DFT results

[MS-B86bl] Nb3Mo [Fm-3m, no. 225], neutral vacancy on the Mo sublattice (V_Mo), 32-atom cell, Mo-rich (remark: doubtful: it includes the strain energy of another functional's geometry): energy of formation = 3.5 eV
[r2SCAN meta-GGA] Ti3InN [R-3m, no. 166], Ag atom occupying a Ti lattice site (Ag_Ti), 1 in 21: energy of substitution = 2.1 eV